According to DFT-r2SCAN, In_Sr (10-fold site) in strontium vanadium oxide Sr₃V₂O₈ (R-3m) (In doping level: 16.7%) has a lattice constant a of 5.615 Å, a lattice constant c of 19.85 Å, a mean distance between the dopant and its 10 nearest neighbours of 2.705 Å and a change in cell volume per atom of -1.124 %.